Calculated properties

At the DFT-r2SCAN level, Hg3Zn2Se5 (Imm2) (remark: without LO-TO splitting) shows a maximum zone-center phonon frequency (no LO-TO splitting) of 211 1/cm.
At the DFT-r2SCAN level, AgCuCdSiTe4 (I-4) (+2% biaxial strain in the (110) plane, other dimensions held) (remark: without LO-TO splitting) shows a maximum zone-center phonon frequency (no LO-TO splitting) of 330 1/cm.